{"compound": "SnPtS4", "space_group": "P2/c, no. 13", "method": "DFT (PBEsol)", "conduction-band effective mass [m0]": 0.45}
{"compound": "CoRuAg14", "space_group": "Cmmm, no. 65", "method": "DFT-LDA", "density of electronic states g(E) within roughly 0.4 eV on either side of the Fermi level [states/eV per atom]": 0.671, "degree of spin polarisation around EF [%]": -36.85, "maximum atom-resolved spin moment [μB]": 1.656}
{"compound": "W2RhNi8", "space_group": "C2/m", "method": "MACE-MPA-0 (machine-learned potential)", "remark": "without LO-TO splitting", "highest optical phonon frequency at Γ [cm-1]": 239}
{"compound": "Mg4HgPbSe4Te2", "space_group": "Cm", "method": "rSCAN", "calculated Eg^dir [eV]": 1.661}
{"compound": "BaAu2", "space_group": "Cmmm, no. 65", "method": "HSE06 hybrid DFT", "calculated energy gap [eV]": 0.0}
{"compound": "Sr3Y2Cu2O5Se2", "space_group": "I4/mmm, no. 139", "method": "SevenNet-l3i5 (machine-learned potential)", "min. optical phonon freq. at Γ (imag. as negative) [cm-1]": -113.1}
{"compound": "Ba5Sn", "space_group": "P4/mmm, no. 123", "system": "lattice parameters set to Ba5Ga values", "method": "PET-OMat-S (machine-learned potential)", "C44 [GPa]": 9.11, "νH": 0.230, "polycrystalline longitudinal sound velocity [km/s]": 2.277, "aggregate shear-wave velocity VS [km/s]": 1.348, "Debye temperature ΘD from the average sound velocity [K]": 118.0}
{"compound": "Hf3Rh", "space_group": "Cmcm, no. 63", "system": "lattice parameters set to Ti3Rh values", "method": "r²SCAN+SOC", "density of electronic states g(E) within roughly 0.2 eV on either side of the Fermi level [states/eV per atom]": 0.686}
{"compound": "Ta2MoSi2", "space_group": "P4/mbm, no. 127", "method": "HSE06 hybrid DFT", "calculated energy gap [eV]": 0.0}
{"compound": "Ti5NbIr6", "space_group": "Immm", "method": "DFT (PBEsol)", "volume per atom [Å³ per atom]": 15}
{"compound": "Sn7Si5", "space_group": "Pm, no. 6", "method": "DFT (PBEsol)", "volume per atom [Å³ per atom]": 28}
{"compound": "fcc Rh", "system": "under biaxial strain of +2% in the (110) plane", "method": "TPSS", "density of electronic states g(E) within roughly 0.2 eV on either side of the Fermi level [states/eV per atom]": 1.400, "mean magnitude of the group velocity on the Fermi surface [10⁵ m/s]": 5.719, "strain energy Es [meV/atom]": 19.84, "mean in-plane stress σ∥ (positive = tensile) [GPa]": 11.07}